DFT results

HSE06 gives Li5AgAs2 [P3m1] a formation energy of -0.68 eV/atom.
r²SCAN gives ThAuSi [No. 187] a density of 11.36 g/cm³, an energy above competing phases of -27 meV/atom, a cohesive energy of 5.53 eV/atom and a states at Fermi level of 0.764 per eV per atom.